DFT results

Crystal  Symmetry  Case  Method  Surface energy per unit area [J m-2]
Al₃Ag  Pm-3m, No. 221  (111) surface plane, 14.1 Å film  PET-MAD-S 1.6 (machine-learned potential)  0.85
K₄SeTe  R-3m, No. 166  (11-20) surface plane, 11.1 Å film  PBEsol  0.23
Al₄SiO₈  C2/m, No. 12  (001) surface plane, 22.1 Å film  rigid-ion Morse (force field)  2.61
W₂MoN₃  P-6m2, No. 187  (11-20) surface plane, 7.1 Å film  SevenNet-l3i5 (machine-learned potential)  1.72